Q: What does DFT (r2SCAN) give for the (100) face of orthorhombic BaMg₂O₃ in #71 (5.3 Å film)?
A: The electron affinity is 1.68 eV.

Q: What does hybrid DFT (HSE06) give for the (11-20) surface of Cd4ZnS5 in R3m (4.0 Å film)?
A: The electron affinity is 3.46 eV.

Q: What does r2SCAN+D4 give for a sheet of triclinic LiCN₄H₂O in #2 (2 layers)?
A: The electron affinity is 1.38 eV.

Q: What does r2SCAN+D3(BJ)-ATM give for the (010) face of monoclinic Sr₂ZrSnO₆ in #14 (5.8 Å film)?
A: The electron affinity is 1.83 eV.

Q: What does DFT (PBEsol) give for the (112̄0) face of rhombohedral RbCaCl₃ in #161 (7.5 Å film)?
A: The electron affinity is 2.05 eV.

Q: What does optPBE-vdW give for a sheet of hexagonal TiS₂ in #186 (2 layers) (remark: doubtful: the smearing may have much effect on the result)?
A: The electron affinity is 5.95 eV.

Q: What does r2SCAN+SOC give for the (112̄0) face of hexagonal SrPdTe in #187 (4.6 Å film)?
A: The electron affinity is 2.66 eV.

Task: estimate the DFT (PBEsol) result for the (100) surface of Ruddlesden-Popper Ba2SnO4 in I4/mmm (10.4 Å film).
Answer: electron affinity 2.27 eV

Q: What does r2SCAN+rVV10 give for the (010) face of monoclinic Sc₂InN₃ in #15 (9.6 Å film)?
A: The electron affinity is 3.63 eV.

Q: What does optPBE-vdW give for the (010) face of monoclinic SrAgVTe₃ in #11 (8.4 Å film)?
A: The electron affinity is 4.27 eV.

Task: estimate the hybrid DFT (HSE06) result for the (100) face of orthorhombic RbSr₂BiO₅ in #71 (6.3 Å film).
Answer: electron affinity 2.53 eV

Q: What does DFT (PBEsol) give for the (112̄0) face of rhombohedral In₃Al₂P₃Sb₂ in #160 (8.4 Å film)?
A: The electron affinity is 4.08 eV.

Q: What does N12 give for the (010) face of orthorhombic CsRbAu₂ in #38 (12.3 Å film)?
A: The electron affinity is 2.08 eV.

Q: What does HSE12+SOC give for the (100) surface of Cs2PdS2 in Cmc21 (3.7 Å film)?
A: The electron affinity is 2.07 eV.

Task: estimate the DFT-LDA result for the (100) face of tetragonal B₂NP in #115 (13.0 Å film).
Answer: electron affinity 5.08 eV

Q: What does hybrid DFT (HSE06) give for a sheet of monoclinic MnPdO₄ in #12 (1 layer) (remark: not the ground state)?
A: The electron affinity is 6.13 eV.

Q: What does DFT-LDA give for the (10-10) surface of LiAuH2 in R-3m (9.1 Å film)?
A: The electron affinity is 4.34 eV.

Task: estimate the r2SCAN-L result for the (010) face of orthorhombic Mg₂ZnO₃ in #65 (19.1 Å film).
Answer: electron affinity 2.49 eV

Task: estimate the TM result for the (100) face of stannite Cu₂CdSiTe₄ in #121 (15.2 Å film).
Answer: electron affinity 4.59 eV

Q: What does vdW-DF2 give for a sheet of rhombohedral SiSbTe₃ in #148 (2 layers)?
A: The electron affinity is 3.98 eV.

Q: What does HSE12s give for the (001) face of monoclinic KNO₂ in #14 (13.4 Å film)?
A: The electron affinity is 1.63 eV.

Task: estimate the HSE03 result for a sheet of trigonal NbCoTe₂ in #156 (1 layer) (remark: doubtful).
Answer: electron affinity 4.41 eV

Q: What does DFT (r2SCAN) give for the (110) surface of La2YCu3O6 in C2/m (10.8 Å film)?
A: The electron affinity is 1.34 eV.

Q: What does TM give for the (010) surface of PbSnSSe in P21/m (4.2 Å film)?
A: The electron affinity is 3.32 eV.